Simulation summary

compound  system  method  remark  result
low-density amorphous InGaZnO4 (4.75 g/cm³)  Ga atom (bonded to 5 O; to 4 O without the defect; 2.44 Å from the defect) at interstitial H (charge -1; as a hydroxyl; nearest metals Ga at 2.4 Å, Zn at 2.6 Å, In at 2.8 Å, Zn at 3.3 Å and Zn at 3.4 Å)  r2SCAN meta-GGA  such values missed their lab check; a learned potential made the glass; metals trap two of the electrons, and in HSE06 such forms are almost never as stable as charge +1; includes a lasting rearrangement of the glass  quadrupole coupling C_Q of ⁷¹Ga -30.8 MHz; field-gradient asymmetry η 0.67
a-Ga-Zn-O (cation ratio Ga:Zn = 2:1)  Ga atom (bonded to 4 O; 3.38 Å from the defect) at an O vacancy holding two H (charge 0; as two H on metals; the missing O was bonded to 3 Ga; nearest metals Ga at 1.6 Å, Ga at 2.2 Å, Ga at 3.1 Å, Zn at 3.2 Å and Ga at 3.3 Å)  r2SCAN meta-GGA  such values missed their lab check; a learned potential made the glass  quadrupole coupling C_Q of ⁷¹Ga -13.3 MHz; field-gradient asymmetry η 0.82
Ga2O3 (amorphous)  Ga atom (bonded to 4 O; 2.57 Å from the defect) at interstitial H (charge -1; as a hydroxyl; nearest metals Ga at 2.5 Å, Ga at 2.6 Å, Ga at 2.6 Å, Ga at 2.7 Å and Ga at 3.0 Å)  r2SCAN meta-GGA  such values missed their lab check; a learned potential made the glass; metals trap two of the electrons, and in HSE06 such forms are almost never as stable as charge +1  quadrupole coupling C_Q of ⁷¹Ga 16.9 MHz; field-gradient asymmetry η 0.82
amorphous In-Ga-Zn-O (In:Ga:Zn = 2:1:3)  Ga atom (bonded to 4 O; 3.64 Å from the defect) at an O vacancy (charge 0; the missing O was bonded to 2 In, 1 Ga and 1 Zn; nearest metals In at 1.9 Å, In at 2.2 Å, Ga at 2.4 Å, Zn at 3.0 Å and Zn at 3.4 Å)  LAK on r²SCAN geometries  such values missed their lab check; a learned potential made the glass; includes a lasting rearrangement of the glass  quadrupole coupling C_Q of ⁷¹Ga 15.9 MHz
amorphous In-Ga-Zn-O (In:Ga:Zn = 2:2:1)  Ga atom (bonded to 4 O; 3.74 Å from the defect) at interstitial H (charge -1; as a hydroxyl; nearest metals In at 2.5 Å, Zn at 2.5 Å, In at 2.9 Å, Zn at 3.0 Å and In at 3.2 Å)  HSE06 on r²SCAN geometries  such values missed their lab check; a learned potential made the glass; metals trap two of the electrons, and in HSE06 such forms are almost never as stable as charge +1; includes a lasting rearrangement of the glass; the sign means little, as η is near 1  quadrupole coupling C_Q of ⁷¹Ga 17.8 MHz
amorphous Ga-Zn oxide (Ga:Zn = 1:2)  Ga atom (bonded to 4 O; 2.81 Å from the defect) at interstitial H (charge -1; as H on metal; nearest metals Zn at 1.7 Å, Zn at 1.7 Å, Zn at 2.8 Å, Ga at 2.8 Å and Zn at 3.1 Å)  LAK on r²SCAN geometries  such values missed their lab check; a learned potential made the glass; usually not the lowest form at this charge  quadrupole coupling C_Q of ⁷¹Ga 29.9 MHz
amorphous In-Ga-Zn-O (In:Ga:Zn = 2:1:1)  Ga atom (bonded to 4 O; 3.80 Å from the defect) at interstitial H (charge +1; as a hydroxyl; nearest metals Ga at 2.5 Å, Zn at 2.6 Å, In at 2.7 Å, Zn at 2.8 Å and In at 3.0 Å)  HSE06 on r²SCAN geometries  such values missed their lab check; a learned potential made the glass; includes a lasting rearrangement of the glass  quadrupole coupling C_Q of ⁷¹Ga 12.0 MHz
amorphous In-Ga-Zn-O (In:Ga:Zn = 1:4:1)  Ga atom (bonded to 4 O at 1.81 to 1.87 Å), defect-free, quenched sample 1  r2SCAN meta-GGA  such values missed their lab check; a learned potential made the glass  quadrupole coupling C_Q of ⁷¹Ga 18.7 MHz; field-gradient asymmetry η 0.43
amorphous In-Ga-Zn-O (In:Ga:Zn = 1:3:2)  Ga atom (neighbours O at 1.84, 1.85 and 1.90 Å; H at 1.53 Å; nearest metal Ga at 2.83 Å; 1.53 Å from the defect) at an O vacancy holding one H (charge -1; as H on metal; the missing O was bonded to 3 Ga; nearest metals Ga at 1.6 Å, Ga at 1.8 Å, Ga at 2.1 Å, Ga at 3.4 Å and Ga at 3.6 Å)  HSE06 on r²SCAN geometries  such values missed their lab check; a learned potential made the glass; metals trap two of the electrons, and in HSE06 such forms are almost never as stable as charge +1  quadrupole coupling C_Q of ⁷¹Ga -30.4 MHz; field-gradient asymmetry η 0.70
amorphous In-Ga-Zn-O (In:Ga:Zn = 2:1:2)  Ga atom (bonded to 4 O at 1.82 to 1.88 Å) (the lower in coupling of 2 such), defect-free, quenched sample 1  LAK on r²SCAN geometries  such values missed their lab check; a learned potential made the glass  quadrupole coupling C_Q of ⁷¹Ga -17.4 MHz
amorphous Ga-Zn oxide (Ga:Zn = 5:1)  Ga atom (bonded to 5 O; 3.84 Å from the defect) at interstitial H (charge +1; as a hydroxyl; nearest metals Ga at 2.5 Å, Ga at 2.5 Å, Zn at 2.5 Å, Zn at 2.5 Å and Ga at 2.6 Å)  HSE06 on r²SCAN geometries  such values missed their lab check; a learned potential made the glass; includes a lasting rearrangement of the glass  quadrupole coupling C_Q of ⁷¹Ga 20.9 MHz
a-In-Ga-O (cation ratio In:Ga = 1:1)  Ga atom (bonded to 4 O; 2.60 Å from the defect) at an O vacancy (charge +2; the missing O was bonded to 2 In and 1 Ga; nearest metals In at 2.1 Å, In at 2.4 Å, Ga at 2.6 Å, Ga at 3.6 Å and In at 3.7 Å)  HSE06 on r²SCAN geometries  such values missed their lab check; a learned potential made the glass; includes a lasting rearrangement of the glass  quadrupole coupling C_Q of ⁷¹Ga 21.7 MHz
a-Ga-Zn-O (cation ratio Ga:Zn = 1:1)  Ga atom (neighbours O at 1.83, 1.88 and 1.90 Å; H at 1.56 Å; nearest metal Zn at 2.95 Å; 1.56 Å from the defect) at an O vacancy holding two H (charge +2; as one H on metal and a hydroxyl; the missing O was bonded to 2 Ga and 2 Zn; nearest metals Ga at 1.8 Å, Zn at 2.6 Å, Zn at 2.9 Å, Ga at 3.0 Å and Zn at 3.1 Å)  LAK on r²SCAN geometries  such values missed their lab check; a learned potential made the glass  quadrupole coupling C_Q of ⁷¹Ga -25.8 MHz; field-gradient asymmetry η 0.08
amorphous In-Ga oxide (In:Ga = 3:1)  Ga atom (bonded to 4 O; 3.29 Å from the defect) at interstitial H (charge +1; as a hydroxyl; nearest metals In at 2.6 Å, In at 2.7 Å, In at 2.8 Å, In at 2.9 Å and In at 3.0 Å)  r2SCAN meta-GGA  such values missed their lab check; a learned potential made the glass; includes a lasting rearrangement of the glass; the sign means little, as η is near 1  quadrupole coupling C_Q of ⁷¹Ga 19.9 MHz; field-gradient asymmetry η 0.95
amorphous In-Ga-Zn-O (In:Ga:Zn = 3:1:2)  Ga atom (bonded to 5 O; to 4 O without the defect; 3.42 Å from the defect) at an O vacancy (charge 0; the missing O was bonded to 2 In, 1 Ga and 1 Zn; nearest metals In at 1.5 Å, In at 1.7 Å, Ga at 2.3 Å, Zn at 2.9 Å and Ga at 3.4 Å)  HSE06 on r²SCAN geometries  such values missed their lab check; a learned potential made the glass; includes a lasting rearrangement of the glass  quadrupole coupling C_Q of ⁷¹Ga 18.2 MHz
amorphous In-Ga-Zn oxide (In:Ga:Zn = 4:2:3)  Ga atom (bonded to 4 O; 2.70 Å from the defect) at an O vacancy (charge +2; the missing O was bonded to 2 In, 1 Ga and 1 Zn; nearest metals Zn at 2.0 Å, In at 2.3 Å, In at 2.4 Å, Ga at 2.5 Å and Ga at 2.7 Å)  HSE06 on r²SCAN geometries  such values missed their lab check; a learned potential made the glass; the sign means little, as η is near 1  quadrupole coupling C_Q of ⁷¹Ga -11.2 MHz
a-In-Ga-O (cation ratio In:Ga = 1:5)  Ga atom (bonded to 5 O; 3.95 Å from the defect) at interstitial H (charge -1; as a hydroxyl; nearest metals Ga at 2.6 Å, Ga at 2.6 Å, Ga at 2.7 Å, Ga at 2.8 Å and Ga at 2.8 Å)  HSE06 on r²SCAN geometries  such values missed their lab check; a learned potential made the glass; metals trap two of the electrons, and in HSE06 such forms are almost never as stable as charge +1; includes a lasting rearrangement of the glass  quadrupole coupling C_Q of ⁷¹Ga -23.6 MHz